DFT results

crystal; symmetry; system; method; change in cell volume [%]
ReTe₂; R3m; at 1.5 GPa; rev-vdW-DF2; -3.638